HfVTiN3 in #156
functional: PET-OMat-S (machine-learned potential)
B0: 238 GPa

Ru3Ir2NiCu2 in C222
functional: WC
density of electronic states g(E) within roughly 0.2 eV on either side of the Fermi level: 1.199 states/eV per atom

ordered In0.5Al1.5BN3 in #156
functional: r²SCAN
remark: doubtful: it includes the strain energy of another functional's geometry
enthalpy of formation: -0.8 eV atom⁻¹

ordered WS0.5Se1.5 in #156
functional: LDA
calculated min. direct gap: 1.372 eV

Mo2Co in I4/mcm, on the lattice of Ta2Co
functional: GGA-PBE
density of electronic states g(E) within roughly 0.2 eV on either side of the Fermi level: 1.185 states/eV per atom

Ga6AsN5 in #157, (0001) biaxial strain, ε = +0.8%
functional: GFN1-xTB (tight binding)
mean atomic volume: 15 A^3/atom

TiAg in #221
functional: LDA
magnetic moment: 0.3 μB per atom

ScBi2TiO6 in #146, (0001) biaxial strain, ε = -3%
functional: r2SCAN+rVV10
density of electronic states g(E) within roughly 0.2 eV on either side of the Fermi level: 0.589 states/eV per atom

ZrSnH4 in #166
functional: GGA-PBEsol
D(EF): 0.317 states/eV per atom

SrB6 in #221, -1.6% uniaxial deformation along [110]
functional: PET-OMAD-S (machine-learned potential)
lowest zone-center optical phonon frequency (negative if imaginary): 191.1 1/cm

Cu2CdTiS4 in #121
functional: r²SCAN
lowest zone-center optical phonon frequency (negative if imaginary): 62.27 1/cm

Ti2Te3 in #163
functional: GGA-PBEsol
enthalpy of formation: -0.8 eV atom⁻¹

SnWO5 in Pmc21, +2% uniaxial strain along [001]
functional: r²SCAN
lowest zone-center optical phonon frequency (negative if imaginary): 38.84 1/cm
ε∞ (isotropic average): 3.534
long-wavelength refractive index n∞ averaged over polarisation directions: 1.880

InAl5N5Sb in #156, (0001) biaxial strain, ε = +1%
functional: r²SCAN
mean atomic volume: 14 A^3/atom

NbSSe in #160
functional: r2SCAN+D3(BJ)
density: 5.428 g/cc
average nearest-neighbor distance: 2.513 Å
mean Nb-site bond distance (CN = 6): 2.535 Å

Cd6As3Bi in #166
functional: MACE-MPA-0 (machine-learned potential)
G_VRH: 6.57 GPa
Young's modulus (Voigt–Reuss–Hill average): 18.51 GPa
second-order elastic constant C11: 65.56 GPa
second-order elastic constant C12: 45.54 GPa
second-order elastic constant C13: 30.28 GPa
second-order elastic constant C33: 26.86 GPa

ZrPtS4 in #10
functional: PBE+D3(BJ)
lowest zone-center optical phonon frequency (negative if imaginary): -119.2 1/cm

stishovite (SiO2)
functional: GGA-PBEsol
remark: doubtful: it includes the strain energy of another functional's geometry
structural energy difference relative to the Pna21 form: 72.97 meV/atom

CaCdSn in #189, +3.38% [11-20]/[1-100] shear strain
functional: LDA
strain-induced change in total energy: 2.323 meV/atom
stress in shear: 0.964 GPa

Ti4PdPt3Sn4 in #215
functional: SCAN
directionally averaged hole effective mass (harmonic mean): 0.723 m₀

InGaAlAs3 in #25
functional: PET-OMAD-S (machine-learned potential)
energy relative to the Cm ordering with 71% unlike pairs: -0.407 meV/atom

SnPtS4 in #10, (100) biaxial strain, ε = +1%
functional: PBE0@PBE
calculated min. direct gap: 2.147 eV

BaMnS3 in P63/mmc
functional: r²SCAN
magnetic moment: 0.6 μB per atom

ordered SnS1.25Te0.25Se0.5 in #8
functional: GGA-PBEsol
mean atomic volume: 25 A^3/atom